Simulation summary

With r2SCAN+rVV10, we obtain for non-crystalline Ge23Sb6Se47S24 (remark: a learned potential made the glass) a harmonic vibrational heat capacity per unit mass at 500 K of 0.352 J/g·K and a harmonic vibrational heat capacity per unit mass at 600 K of 0.355 J/g·K. With r2SCAN+rVV10, we obtain for amorphous Ta80Pb20 oxide (remark: a learned potential made the glass) a harmonic vibrational heat capacity per unit mass at 500 K of 0.320 J/g·K and a harmonic vibrational heat capacity per unit mass at 600 K of 0.331 J/g·K.